First-principles data

GW (G0W0 from HSE06) gives monoclinic Ag2GeHgSSe3 (#8) a Z_VBM of 0.77 and a QP weight at the CBM of 0.79.

r2SCAN+rVV10 predicts that In4SnGeS8 (R3m) has a theoretical fundamental gap including spin–orbit effects of 0.00 eV.

r2SCAN gives orthorhombic AgZn5 (#38) a number of electrons in occupied 4d states per Ag atom of 9.9, a DOS-weighted average of E − EF over occupied Ag 4d states of -5.63 eV, a number of electrons in occupied 3d states per Zn atom of 10 and a DOS-weighted average of E − EF over occupied Zn 3d states of -7.98 eV.

r2SCAN predicts that La2Au6Ga3 (R-3c) has a width of the hyperbolic frequency range of 0.00 eV and a mean imaginary dielectric constant ε₂ due to interband transitions at wavelengths of 800 to 2500 nm of 48.

r2SCAN predicts that orthorhombic InZnZr (#65) has a real relative permittivity (n² − k²) at 633 nm of 3.8 and an imaginary dielectric function ε2(633 nm) of 15.

r2SCAN gives CaLaIn2 (P4/mmm) a bare Drude plasma energy of 4.09 eV, an unscreened plasma energy (minimum over polarisation directions) of 3.77 eV, a lowest plasmon energy of 10.16 eV, a quasi-static Q_LSPR (−ε1/ε2) at 633 nm of 0.30, a solar absorptivity of the opaque material of 39 % and a VLT (10 nm film) of 22 %.

r2SCAN predicts that tetragonal Pd6SrZr (#123) has an average volume per atom of 17.3 Å3/atom.

r2SCAN gives tetragonal BiMg2Pd (#123) an average QTAIM atomic volume of Mg of 6.9 Å3, an average QTAIM atomic volume of Pd of 32.7 Å3 and an average QTAIM atomic volume of Bi of 37.8 Å3.

r2SCAN+rVV10 gives monoclinic AgCd2Cl6Na (#15) an average volume per atom of 25.8 Å3/atom.

r2SCAN predicts that orthorhombic CeP2Tc4 (#65) has a number of electrons in occupied 3p states per P atom of 3.4 and a DOS-weighted average of E − EF over occupied P 3p states of -4.69 eV.

r2SCAN+rVV10 gives Na2OsBr6 (P21/c) an energy offset ΔE to the next same-spin valence band of 0.00 eV.

r2SCAN+rVV10 gives orthorhombic C8H6ClNO2 (#19) an absolute value of the nuclear quadrupole coupling constant of chlorine of 69.4 MHz and a frequency of the uppermost Cl NQR line of 34.8 MHz.

r2SCAN gives monoclinic CaF6In2 (#15) a hole eff. mass (6° from [101]) of 1.7 m0, a hole mass along the b-axis of 2.4 m0 and a hole eff. mass (12° from [10−1]) of 6.6 m0.

r2SCAN predicts that rhombohedral Fe9Mo2Sc (#166) has a shear elastic modulus of 93.2 GPa, a Young's modulus E of 236 GPa, a ν of 0.26, a theoretical density of 7.73 g cm⁻³, a bulk modulus of 167 GPa and an A^U of 0.08.

r2SCAN+rVV10 predicts that triclinic C14H28N12O10 (#2) has an average volume per atom of 8.0 Å3/atom.

r2SCAN gives BaNiRhCu (R3m) an average volume per atom of 20.9 Å3/atom.